formula, system, method, remark, result
gas-phase reaction of NbF₅ with CH₃CH(CH₃)OH to form Nb(CH₃CH(CH₃)O)F₄ by proton transfer and HF elimination, -, transition-state theory with Eckart tunneling on PBE0-D3(BJ)//ωB97X-D3(BJ), "the same calculation in ωB97M-V missed its lab check on rates; overstated, as the saddle lies below the reactants", "log10 of the rate constant in cm³ molecule⁻¹ s⁻¹ (100 °C, high-pressure limit) -14.2; log10 of the rate constant in cm³ molecule⁻¹ s⁻¹ (200 °C, high-pressure limit) -14.4; log10 of the rate constant in cm³ molecule⁻¹ s⁻¹ (300 °C, high-pressure limit) -14.5; log10 of the rate constant in cm³ molecule⁻¹ s⁻¹ (400 °C, high-pressure limit) -14.5"
organosilicate glass (SiCOH) with CH3/Si = 1/3 (Si₃₀C₁₀O₅₅H₃₀ model), "one triplet O2 molecule, diffusion bottleneck in a single cell, its center 1.66 Å from the closest atom of the guest-free glass, closest contact d(O–H) = 2.32 Å", transition-state theory on r²SCAN+rVV10, "not checked against measurements; the glass is a bond-switching model; the search can miss sites where the gas takes an electron or reacts; what the saddle joins is unconfirmed; the top is approximate, as no saddle converged; uncertain by an order of magnitude or more; a real film may be far more permeable", "log10 of the permeability in mol/(m s Pa) (that cell's, dilute gas, 25 °C) -19.6; log10 of the permeability in mol/(m s Pa) (that cell's, dilute gas, 200 °C) -17.7; log10 of the permeability in mol/(m s Pa) (that cell's, dilute gas, 400 °C) -16.7"
Si4O5N2 on Si(001), model's 3 Si atoms bonded to four O in the amorphous Si4O5N2 in a stack, PBEsol on HSE06 geometries, atoms' shifts narrowly missed their lab check; one small model of the interface; the frozen core made Si's shifts 12% too large in test molecules; includes this model's interface dipole, mean initial-state Si 2p binding-energy shift (relative to the mean line inside the Si) 1.64 eV; lowest initial-state Si 2p binding-energy shift (relative to the mean line inside the Si) 1.56 eV; highest initial-state Si 2p binding-energy shift (relative to the mean line inside the Si) 1.77 eV
"Hf₀.₅Zr₀.₅O₂ (polar orthorhombic, No. 29) doped with Gd and Ta on 6.25% and 6.25% of the cation sites respectively", "no applied stress, one SQS realization with cell contents Hf₁₄Zr₁₄Gd₂Ta₂O₆₄", HSE06 hybrid DFT, not checked against measurements; 4f levels left out, computed band gap (counting any defect levels) 5.36 eV
"Al₀.₈₃Sc₀.₁₇N in the flat-layer P6_3/mmc-type hexagonal structure (planarity imposed), 12.5% of cation sites occupied by In", "no applied stress, one SQS realization with cell contents Al₃₄Sc₈In₆N₄₈", DFT-LDA, not checked against measurements, lattice constant a 3.393 Å; lattice constant c 4.285 Å
α-cristobalite SiO2(101) with 4.9 single silanols per nm², "Hf atom (in C3H11HfO6Ti; bonded to 4 O, and to 2 O of the surface) of the adsorbed product of the step Hf-O-H* + Ti(OMe)4 → Hf-O-Ti(OMe)3* + MeOH (earlier: HfCl4 binds at O-H and loses Cl as HCl, then H2O replaces the grafted group's Cl with OH, releasing HCl (three times)), coverage 0.61 per nm²", r²SCAN ΔSCF on r²SCAN+rVV10 geometries, not checked against measurements; the product may have lower forms; less sure for a transition metal in a compound, core-level Hf 4f7/2 binding-energy shift (relative to Hf bonded to 4 Cl in gaseous HfCl4) -1.80 eV; initial-state part of the Hf 4f7/2 shift (relative to Hf bonded to 4 Cl in gaseous HfCl4) -1.42 eV; final-state (screening) part of the Hf 4f7/2 shift (relative to Hf bonded to 4 Cl in gaseous HfCl4) -0.38 eV
antipolar orthorhombic Pbca Hf₀.₅Zr₀.₅O₂, "in-plane lattice fixed to the polar phase's (111) plane at 0% biaxial strain, most stable orientation of this phase, one Hf₁₆Zr₁₆O₆₄ special quasirandom structure", r²SCAN+rVV10, -, volume per cation site 33.35 Å³; mean in-plane stress (positive if tensile) 1.0 GPa
breakdown of RhO(CH₂CHCH₂) already adsorbed on rhodium (211) into RhO* and CH₂CHCH₂*, -, rev-vdW-DF2, this method puts whole depositions too far uphill, reaction energy (each species adsorbed separately) -0.41 eV
a-Si₃N₄ surface bearing 4.3 NH₂ groups and 4.3 NH groups per nm², "bis(ethylbenzene)molybdenum adsorbed on a full inhibitor layer of acetic acid (bound by AcOH + NH2* → C2H3O2* + NH3; 4.3 per nm²), less one molecule per cell,, simulation cell cross-section 1.16 nm²", transition-state theory on ωB97M-V//r²SCAN+rVV10, not checked against measurements; one patch of a glass that a learned potential made; the slab has a lower form; with estimated vibrations, Arrhenius activation energy of molecular desorption (250 °C) 1.17 eV; log10 of the rate constant of molecular desorption in s⁻¹ (150 °C) 4.5; log10 of the rate constant of molecular desorption in s⁻¹ (250 °C) 7.2; log10 of the rate constant of molecular desorption in s⁻¹ (350 °C) 9.0
"Mo(110) slab, initially bare, with S surface coverage of 4.8 atoms per square nanometre", "reaction 1/2 S2(g) → S(surface), 0.84 nm^2 surface supercell", rev-vdW-DF2//r²SCAN+rVV10, r2SCAN+rVV10 missed its lab check, mean reaction energy (from zero up to this coverage) -3.78 eV; mean reaction energy (from 3.6 per nm² up to this coverage) -3.46 eV
polar Pca2₁ ZrO₂ containing Sr on 3.12% of cation sites together with compensating O-site vacancies on 1.56% of O sites, "in-plane lattice fixed to the polar phase's (001) plane at -2% biaxial strain, most stable orientation of this phase, one Zr₃₁SrO₆₃ special quasirandom structure", HSE06 on r²SCAN+rVV10 geometries, not checked against measurements, energy relative to the polar Pca21 film -21.0 meV per formula unit
dissociation of cyclo[CH₂CH₂CHCHCH₂CHCHCH]* into cyclo[CH₂CHCHCHCH₂CHCHCH]* and H* on the Si-terminated PtSi(011) surface (axes b < a < c), -, harmonic transition-state theory on r²SCAN+rVV10//rev-vdW-DF2, the same calculation in rev-vdW-DF2 missed its lab check on barriers; the surface itself rearranges, log10 of the forward rate constant in s⁻¹ (200 °C) 5.9; log10 of the forward rate constant in s⁻¹ (300 °C) 7.4; log10 of the forward rate constant in s⁻¹ (400 °C) 8.4